formula, case, method, remark, result
pair of neutral N and Re atoms in vacuum, "most stable electronic state found, E = 0 for the dissociated atoms", scalar-relativistic CCSD(T), "not checked against measurements; lacks spin-orbit coupling, which matters here", potential energy of interaction with the atoms 0.8 Å apart 134.6 eV; potential energy of interaction with the atoms 0.9 Å apart 75.02 eV; potential energy of interaction with the atoms 1 Å apart 40.86 eV; potential energy of interaction with the atoms 1.1 Å apart 20.93 eV; potential energy of interaction with the atoms 1.2 Å apart 8.882 eV; potential energy of interaction with the atoms 1.3 Å apart 1.640 eV
amorphous InGaZnO4 of low density (4.75 g/cm³), "O atom (bonded to 2 Ga and 1 Zn; 2.95 Å from the defect) at an O vacancy holding one H (charge +1; as H on metal; the missing O was bonded to 2 Ga and 1 Zn; nearest metals Zn at 2.0 Å, Ga at 2.5 Å, Ga at 3.3 Å, In at 3.6 Å and In at 3.7 Å)", r²SCAN, "not checked against measurements; a learned potential made the glass; includes a lasting rearrangement of the glass; without the cell's charged background, about 0.2 eV higher per unit of positive charge; with the core hole its sign may differ", "initial-state O 1s binding energy relative to the average for oxygen in the defect-free film 0.11 eV; O 1s BE shift (initial state only, same atom, defective minus pristine) -0.15 eV"
reaction Ni(acac)* → Ni(CH3C(O)CC(CH3)O)* + H* on Al/Ni-terminated NiAl(110), acac: acetylacetonate, r2SCAN+rVV10//rev-vdW-DF2, "the same calculation in rev-vdW-DF2 missed its lab check; the barrier may be too low, as DFT didn't follow the whole path", barrier height from the adsorbed reactant to the transition state 1.26 eV
"amorphous Si3N4, surface groups: 4.3 NH2/nm² + 4.3 NH/nm²", "reaction [C6H4N3]* + HfCp(NMe2)3 → NMe2* + [C6H4N3]Hf(C5H5)(NMe2)2 (HfCp(NMe2)3 = (cyclopentadienyl)tris(dimethylamido)hafnium) at a full inhibitor layer of benzotriazole (bound by benzotriazole + NH2* → C6H4N3* + NH3; 3.4 per nm²), 10 Pa gas pressure, 1.16 nm² cell", transition-state theory on HSE06-D3(BJ)//r2SCAN+rVV10, "not checked against measurements; from a constrained structure, not a true saddle; its edge-sharing tetrahedra may be unusually reactive; one patch of a glass that a learned potential made; the slab has a lower form; with estimated vibrations", Arrhenius activation energy of the reaction from the adsorbed state at 250 °C 5.38 eV; log10[k(250 °C)/s⁻¹] for the adsorbed precursor state reacting -40.8; log10 of the fraction of impinging molecules that react at 250 °C -53.2